DFT results

Cu2Al4AsPSe4 [C222] | rSCAN (remark: doubtful: it includes the strain energy of another functional's geometry) | E_form -0.73 eV per atom